{"compound": "SiC", "space_group": "P63mc", "system": "N on Si's site at the double Shockley stacking fault (6,2) on (0001), 4H polytype, Zhdanov numbers counted towards the Si face, charge +1, relative to its cubic site in the bulk on the polar fault's lower-energy side", "method": "PBEsol on rescaled r²SCAN geometries (VASP)", "remark": "not checked against measurements; uncertain by about 0.01 eV from the potential step across the fault", "site energy (0.9 Å from the fault's middle towards the anion face, in cubic stacking) [eV]": 0.115, "site energy (1.6 Å from the fault's middle towards the cation face, in cubic stacking) [eV]": 0.181, "site energy (3.5 Å from the fault's middle towards the anion face, in cubic stacking) [eV]": 0.060}